Computed values

Within r²SCAN with independent particles and HSE06's gap, at 589 nm, monoclinic Bi2(SO4)3 (C2/c) is found to have a birefringence Δn at 589 nm for a photon energy below the direct gap of 0.059 and an index of refraction at λ = 589 nm (if hν is below the direct bandgap) of 1.77.

Within r²SCAN+rVV10 with independent particles and HSE06's gap, at 589 nm, tetragonal Mg2HgZnS4 (magnesium mercury zinc sulfide) (I-42m) is found to have a birefringence Δn at 589 nm for a photon energy below the direct gap of 0.059 and an index of refraction at λ = 589 nm (if hν is below the direct bandgap) of 2.36.